Compound  Case  Theory  Remark  Result
bond-breaking attack by aqueous F⁻, with NH4⁺ present, on the Si–O bond of the low-k SiOCH model cluster Si(CH3)(OH)2–OSiH3  3 additional explicit water molecules, 1 M preassociated etchant, associative pathway  r2SCAN-D4/SMD//B3LYP-D4  this method missed its lab check; the change with temperature is unreliable  log10(k_Eyring/s⁻¹) per bond at 80 °C with 1 mol/L pre-associated etchant 2.5
the aqueous oxidation of the Ge-Si bond of GeF3-SiH3 (a cluster model of SiGe) by H2O2  3 further explicit waters, etchant at 1 mol/L, multistep oxidation  ωB97M-V/C-PCM//B3LYP-D4  this method missed its lab check; the change with temperature is unreliable; another path, with a much lower barrier, may be taken instead; ωB97M-V's barriers for Ge and SiGe are far above those from measured etch rates  log10 of the per-bond transition state theory rate in s⁻¹ at 80 °C in 1 M etchant 3.2